[LDA] Mg-Ag-In compound Mg2Ag3In (P-3m1): density of states N(E) averaged over approximately EF ± 0.2 eV = 0.235 states/eV per atom
[PBEsol] V-Pt compound V2Pt3 (I4/mmm): density of states N(E) averaged over approximately EF ± 0.2 eV = 0.715 states/eV per atom, Hill shear modulus = 131.4 GPa, E_VRH = 338.7 GPa, C11 = 524.7 GPa, C12 = 95.92 GPa, C13 = 184.2 GPa
[PBEsol] Au2In6Sn (P-3m1), (10-10) surface, 16.1 Å film (remark: doubtful): density of states N(E) averaged over approximately EF ± 0.2 eV = 0.340 states/eV per atom
[r2SCAN] beta-technetium(III) chloride, 2D slab, 2L: density of states N(E) averaged over approximately EF ± 0.2 eV = 0.778 states/eV per atom
[PBEsol] scandium palladium phosphide ScPdP (P-62m), (10-10) facet, 5.7 Å thick layer: density of states N(E) averaged over approximately EF ± 0.2 eV = 0.528 states/eV per atom
[HISS] Sr-Cu compound SrCu3 (P6_3/mmc), (11-20) facet, 10.4 Å thick layer (remark: doubtful): density of states N(E) averaged over approximately EF ± 0.2 eV = 0.443 states/eV per atom
[HSE06] lead sulfide Pb6S5 (C2/m), (1 1 0) facet, 17.6 Å thick layer: density of states N(E) averaged over approximately EF ± 0.2 eV = 0.237 states/eV per atom
[PBEsol] Ta-Ni-Ga compound TaNiGa (P-62m), (10-10) facet, 21.7 Å thick layer: density of states N(E) averaged over approximately EF ± 0.2 eV = 0.643 states/eV per atom
[HSE06] Sr4Sb2N (I4/mmm), (100) surface, 12.6 Å film: density of states N(E) averaged over approximately EF ± 0.2 eV = 0.593 states/eV per atom
[PBEsol] Mn-Fe-Co compound Mn2Fe2Co3 (Imm2), (1 0 0) facet, 3.6 Å thick layer (remark: doubtful): density of states N(E) averaged over approximately EF ± 0.2 eV = 1.208 states/eV per atom, spin polarisation near the Fermi level = -34.52 %, maximum spin magnetic moment on a single atom = 3.584 μ_B
[LDA] Ca-Mg-Pt-Al compound CaMgPt2Al2 (P-3m1), (10-10) facet, 15.2 Å thick layer (remark: doubtful): density of states N(E) averaged over approximately EF ± 0.2 eV = 0.464 states/eV per atom
[r2SCAN] Ti3Zn2Ga (Cmmm), (100) surface, 5.9 Å film: density of states N(E) averaged over approximately EF ± 0.2 eV = 1.167 states/eV per atom